Computed values

Compound; Space group; System; Theory; Remark; Result; experiment
B4Al3Sb4As3; No. 160; -; MACE-MPA-0 (machine-learned potential); -; "elastic constant C44 31.87 GPa; Poisson's ratio (Hill) 0.320; empirically estimated Vickers hardness 5.189 GPa; longitudinal sound velocity v_l (polycrystalline) 5.192 km/s; shear sound speed (polycrystalline) 2.672 km/s; Debye characteristic temperature from elastic data 325.0 K"; -
Li3Ru; No. 194; keeping the Mg3Ru lattice; r2SCAN; -; "average DOS within approximately ±0.2 eV of the Fermi level 0.841 states/eV per atom; spin polarization near E_F -63.17 %; highest spin moment of any atom 1.790 Bohr magnetons"; -
ScTlGeCl6; No. 149; -; LDA; -; hole conductivity effective mass (directional harmonic mean) 1.977 m_e; -
PtAuNi2Si2; No. 156; -; N12; -; average DOS within approximately ±0.2 eV of the Fermi level 0.360 states/eV per atom; -
B2Al4P3As3; No. 156; -; mBEEF; -; hole conductivity effective mass (directional harmonic mean) 0.372 m_e; -
CaIrSn; No. 129; -; PBEsol; -; "average DOS within approximately ±0.2 eV of the Fermi level 0.487 states/eV per atom; G_Hill 36.68 GPa; Hill Young's modulus E_H 94.09 GPa; elastic constant C11 147.0 GPa; elastic constant C12 50.59 GPa; elastic constant C13 39.00 GPa"; -
MgPtZn; No. 38; -; HSE06; -; theoretical band gap 0.00 eV; -
B3 magnesium sulfide; -; -; DD-RSH-CAM; -; theoretical band gap 5.53 eV; -
PtI2Br2; No. 10; -; LDA; -; ΔH_f -0.63 eV per atom; -
CV2; P-3m1; -1.2% uniaxial strain along [11-20]; r2SCAN; doubtful; average band velocity magnitude at E_F 2.303 10⁵ m/s; -
zirconium(IV) nitride; No. 166; +0.8% (0001) biaxial strain; DD-RSH-CAM; -; theoretical smallest direct gap 2.061 eV; "unstrained Zr3N4 (cubic Th3P4 type, I-43d): band gap 1.6 eV (direct; spectroscopy combined with theory, soft X-ray spectroscopy)"
Cd2MgSeTe2; No. 44; -; HSE06; -; theoretical smallest direct gap 1.833 eV; -
ordered Mg0.8Zn0.2O; No. 71; -; SCAN; -; effective mass of electrons 0.36 m_e; -
LiIrS2; No. 164; -; r2SCAN+D3(BJ)-ATM; -; hole conductivity effective mass (directional harmonic mean) 0.749 m_e; -
Cu4Al3; No. 71; -; PET-OMat-S (machine-learned potential); -; V/N 13.2 Å³ per atom; -
zirconium diantimonide; No. 129; -; TPSS; -; theoretical band gap 0.00 eV; -
NbPtCuAl; No. 216; -; PBEsol; -; V/N 14.8 Å³ per atom; -
ZnGa3N4; P-43m; -; BEEF-vdW; -; V/N 12.1 Å³ per atom; -
PdSn2; No. 225; -; r2SCAN; -; lowest zone-centre optic mode frequency (negative when imaginary) 126.7 1/cm; -
ordered Ta0.6Nb0.4; No. 166; -; HSE06; -; average DOS within approximately ±0.2 eV of the Fermi level 0.980 states/eV per atom; -
Ag2Ga2SSe3; No. 5; ε_biax = +1.6% in the (001) plane, all other strains zero; DD-r2SCANH; -; theoretical smallest direct gap 1.699 eV; -
Hf2CrMn3; No. 166; +0.75% [1-100] uniaxial strain; PBEsol; without LO-TO splitting; top zone-centre optical mode 350 1/cm; -
Cs2VMnF6; No. 225; -; PBEsol; -; "Poisson's ratio (Hill) 0.314; longitudinal sound velocity v_l (polycrystalline) 4.702 km/s; shear sound speed (polycrystalline) 2.449 km/s; Debye characteristic temperature from elastic data 327.0 K"; -
MoIr; P4/mmm; -; HSE06; without LO-TO splitting; top zone-centre optical mode 165 1/cm; -